* CoMo3B3 (Cmcm), (001) surface, Co termination above MoB and, on the other side, MoB termination above MoB and MoB: r2SCAN mean surface energy 3.70 J/m², mean tensile surface stress averaged over directions 3.9 N/m
* monoclinic BiSrO3, strontium diffusion via vacancies, ion charge: 2, path: the easiest: r2SCAN on a learned potential's paths migration barrier 2.09 eV
* Ce2Ni3AuSn4 (P-4m2): r2SCAN nearest neighbours (Ni–Sn) 2.48 Å, nearest neighbours (Au–Sn) 2.68 Å, nearest neighbours (Ce–Sn) 3.36 Å
* LaxY1−xVO3 (x = 0.125) (Pnma), random substitutional alloy: r2SCAN+U mean nearest neighbour distances (La–O) 2.53 Å, mean nearest neighbour distances (Y–O) 2.43 Å
* Sr2CoF6 (P21/c), (10-2) surface, ending in F over F and Sr, from the bulk band edges: r2SCAN+U ionization potential 6.5 eV
* TbH3 (P-3c1), (0001) surface, ending in 3 H over H: r2SCAN tensile surface stress averaged over directions 1.2 N/m
* Os2LaSi2 (I4/mmm), (103) surface, Os termination above Si: r2SCAN surface energy 1.8 J/m²
* CdMgO2 (R-3m), cadmium vacancy defect, in the growth that favours it most: r2SCAN with HSE06 band edges formation energy with Fermi level at valence band top (charge +2) 2.55 eV, formation energy with Fermi level at valence band top (charge +1) 3.73 eV, formation energy with Fermi level at valence band top (charge 0) 3.96 eV, formation energy with Fermi level at valence band top (charge -1) 4.12 eV, formation energy with Fermi level at valence band top (charge -2) 5.08 eV
* Al2Eu (Fd-3m), (100) surface, half a plane of Al termination above Eu: r2SCAN outer atoms move out from slab middle (Al) -0.26 Å
* AgSrSF (P4/nmm), substitutional oxygen impurity at the fluorine site: r2SCAN with HSE06 band edges (remark: further charges may be stable; The perfect crystal gains by a distortion that a defect or a carrier set off in another calculation, so it is probably unstable at 0 K, and these numbers are for the undistorted form) unpaired electrons (charge 0) 1, unpaired electrons (charge -1) 0.00
* silver zinc phosphate (P21/c), substitutional fluorine impurity at the oxygen site, site 4e at 0.07 0.12 0.19: r2SCAN with HSE06 band edges transition level above valence band (+1/-1) 2.88 eV, transition level below conduction band (+1/-1) 0.71 eV
* Mn(H2PO4)2·2H2O (P21/c), (11-1) surface, H termination above half a plane of O, O, H, P, H, H2O, O, half a plane of O, H, H, O, O and O: r2SCAN+U+rVV10 calculated gap at face 4.46 eV
* SnCsSe3 (P-1), substitutional antimony impurity at the selenium site, site 2i at 0.19 0.62 0.61: r2SCAN+rVV10 with HSE06 band edges transition level above valence band (+1/0) 1.08 eV, transition level below conduction band (+1/0) 0.81 eV, transition level above valence band (0/-1) 1.47 eV, transition level below conduction band (0/-1) 0.42 eV
* CaF2 (Fm-3m), vacancy of Ca next to a vacancy of Ca: PBE0 (remark: the host may rearrange around v_Ca–v_Ca(0); the host may rearrange around v_Ca–v_Ca(-1)) transition level above valence band (0/-1) 1.94 eV
* RhSr2SbO6 (P21/c), rhodium antisite on the strontium site, in the growth that favours it most: r2SCAN with HSE06 band edges formation energy with Fermi level in mid gap 2.97 eV
* Al3ScN4 (Cm), (010) surface, Al3ScN4 termination above Al3ScN4, from the bulk band edges: HSE06 ionization potential 5.9 eV
* Sc6S5 (C2/m): r2SCAN nearest neighbours (Sc–S) 2.52 Å
* Bi4O7 (P-1), substitutional carbon impurity at the oxygen site, site 2i at 0.11 0.91 0.77, in equilibrium with the phases into which the crystal would decompose: r2SCAN with HSE06 band edges (remark: further charges may be stable) formation energy with Fermi level at valence band top (charge +2) 3.91 eV, formation energy with Fermi level at valence band top (charge +1) 4.82 eV, formation energy with Fermi level at valence band top (charge 0) 5.83 eV
* IrNiSr2 (R3m): r2SCAN+rVV10 layer thickness between outermost nuclei 3.80 Å, layer strain when freed 1.3 %, layer spacing in the crystal 8.03 Å, shortest contact between layers 4.70 Å
* lithium ytterbium oxide (I41/amd), (001) surface, O termination above LiYb, from the bulk band edges: r2SCAN electron affinity 3.1 eV
* Nb3AsTe3 (P63/m), (10-10) surface, Te termination above Nb: r2SCAN work function 4.9 eV
* Hg3MgTe4 (P-43m), hydrogen interstitial: HSE06 transition level above valence band (+1/0) 0.77 eV, transition level below conduction band (+1/0) 0.00 eV
* Tl4Si5O12 (C2/c), (11-1) surface, Tl (out of TlSi) termination above O, O, 2 O, Si (out of TlSi) and Tl, from the bulk band edges: r2SCAN electron affinity 2.3 eV
* strontium dialuminate (C2/c), substitutional silicon impurity at the aluminum site, site 8f at 0.17 0.09 0.79, in the growth that favours it most: r2SCAN with HSE06 band edges (remark: further charges may be stable) formation energy with Fermi level in mid gap -0.41 eV
* AlAuSe2 (P42/m), (211) surface, Al termination above Se, from the bulk band edges: HSE06 ionization potential 6.6 eV
* α-quartz silicon dioxide, substitutional aluminum impurity at the silicon site paired with a substitutional sulfur impurity at the oxygen site: HSE06 binding energy (positive if they attract) (Al_Si(+1) + S_O(+1) → Al_Si–S_O(+2)) 3.60 eV, binding energy (positive if they attract) (Al_Si(0) + S_O(+1) → Al_Si–S_O(+1)) 2.17 eV, binding energy (positive if they attract) (Al_Si(-1) + S_O(+1) → Al_Si–S_O(0)) 1.69 eV, binding energy (positive if they attract) (Al_Si(-1) + S_O(0) → Al_Si–S_O(-1)) 0.23 eV
* orthorhombic aluminum molybdate, hydrogen interstitial: r2SCAN with HSE06 band edges zero phonon line (hole capture at charge 0) 3.85 eV, relaxation energy (hole capture at charge 0) 1.19 eV, mean phonon energy (hole capture at charge 0) 81 meV, lower bound on the Huang Rhys factor (hole capture at charge 0) 14.8, classical barrier to nonradiative capture (hole capture at charge 0) 1.48 eV, emission peak if radiative (hole capture at charge 0) 2.66 eV
* Hf3Y4O12 (P-1), substitutional zirconium impurity at the yttrium site, site 2i at 0.11 0.13 0.4: HSE06 transition level above valence band (+1/0) 5.28 eV, transition level below conduction band (+1/0) 0.83 eV
* SrPd2Al9 (I41/amd), (100) surface, ending in half a plane of SrPdAl over 2 Al: r2SCAN tensile surface stress averaged over directions 2.5 N/m
* CdBeS2 (I-42d), (110) surface, ending in S over CdBe: r2SCAN outer atoms move out from slab middle (S) 0.08 Å
* CuPt4La2Si3 (P-4m2), (112) surface, PtSi termination above La2Pt2CuSi: r2SCAN work function 3.8 eV
* beta-Cu2V2O7 (C2/c), (11-1) surface, ending in CuO3 over CuO, from the bulk band edges: HSE06 electron affinity 4.4 eV